First-principles data

[r2SCAN on r2SCAN+rVV10 geometries] substrate-free Hf0.5Zr0.5O2 film with a thickness of 8 cation layers, cut parallel to the (011) plane of the polar Pca21 crystal, polar c axis, layer-by-layer Hf/Zr ordering, 3 adsorbed H2O per face per 37 Å² surface unit cell (remark: the same calculation in r2SCAN+rVV10 missed its lab check; includes the effect of the field from its faces' net charge; rough, as the bare film leaves this phase): average adsorption energy E_ads per H2O molecule, referenced to the clean slab (negative if favourable) = -1.099 eV
[one-shot HSE06 on r2SCAN+rVV10 orbitals and geometries] substrate-free HfO2 film with a thickness of 8 cation layers, cut parallel to the (011) plane of the polar Pca21 crystal, polar direction c, 37 Å² surface cell with 1 H⁺ attached to the negative face and 1 F⁻ to the positive face (remark: not checked against measurements; rough, as the bare film leaves this phase): HF adsorption energy per pair of charges placed on the faces, relative to the clean slab (negative if exothermic) = -1.478 eV